CoCu2O2Pb2S2 (space group #139)
functional: PBEsol
V/N: 15.4 Å^3/atom

ZrPdAuIn (space group F-43m)
functional: MACE-MPA-0 (machine-learned potential)
V/N: 19.0 Å^3/atom

Zn4S2SeTe (space group Pm), -1.6% biaxial strain in the (001) plane
functional: r²SCAN
V/N: 22.1 Å^3/atom

WRu6Al5 (space group Cmmm)
functional: r²SCAN
V/N: 13.5 Å^3/atom